Calculated properties

crystal  symmetry  case  theory  remark  surface energy [J/m²]
rhombohedral Sm2Mg2NiCuBi4  R3m, rhombohedral  (01-12) surface, spin-restricted  r2SCAN+rVV10  -  0.9
trigonal titanium osmium germanide (Ti2Os3Ge)  P-3m1, trigonal  (10-13) surface  r2SCAN  -  2.9
orthorhombic RuSiAsP  Pnma, orthorhombic  (111) surface  PBEsol  -  1.5
cubic copper technetium oxide (CuTcO4)  P-43m, cubic  (110) surface  r2SCAN+U+rVV10  -  0.4
triclinic K15Ga7Al8O27(NH)(OH)F3  P1, triclinic  (001) surface  r2SCAN  perhaps lowered by a distortion  1.1
triclinic lithium chromium fluoride (Li4Cr5F30)  P-1, triclinic  (1-10) surface  r2SCAN+U+rVV10  -  0.2
triclinic (C16H17ONTe)(C16H17O2N)  P1, triclinic  (1-10) surface  r2SCAN+D4  -  0.1
cubic calcium indium oxide (CaIn2O4)  Fd-3m, cubic  (100) surface  r2SCAN  may be polar  1.6
orthorhombic niobium tungsten boride (NbW2B)  Cmcm, orthorhombic  (061) surface  r2SCAN  -  3.6
Zn(SH)2  Fdd2  (110) surface  r2SCAN  -  0.3
orthorhombic lithium nickel zinc arsenide (Li3Ni2ZnAs3)  Amm2, orthorhombic  (102) surface, spin-restricted  r2SCAN+rVV10  -  0.9
Ti3VO6  R3  (0001) surface  r2SCAN  -  1.4
tetragonal thorium nickel silicide (ThNi2Si2)  I4/mmm, tetragonal  (112) surface, spin-restricted  r2SCAN  -  1.8
trigonal cobalt iron vanadium nitride (CoFeV5N7)  P3m1, trigonal  (0001) surface  r2SCAN  -  2.2
trigonal GeSi  P-3m1, trigonal  (0001) surface  r2SCAN  -  1.3
ZnSnN2  P-4m2  (100) surface  r2SCAN  may be polar  1.9
Cu2SiTeSe2  Cc  (010) surface  r2SCAN+rVV10  -  0.6
tetragonal sodium tungsten silicide (Na4W11Si18)  P4/nmm, tetragonal  (001) surface  r2SCAN+rVV10  -  0.2
trigonal Li4Ca4Si2S5  P-3m1, trigonal  (01-13) surface  r2SCAN  -  0.6
tetragonal nickel niobium oxide (NiNb2O6)  P42/mnm, tetragonal  (210) surface  r2SCAN+U  -  1.2
NdThNi4  P6/mmm  (10-12) surface, no spin  PBEsol  -  1.4
LaYO3  Cm  (401) surface  r2SCAN  -  1.0
monoclinic sodium copper vanadium oxide (NaCu2VO4)  C2/c, monoclinic  (31-2) surface  r2SCAN  -  0.4
triclinic Mg5Sb4O15  P1, triclinic  (1-12) surface  r2SCAN  may be polar  1.6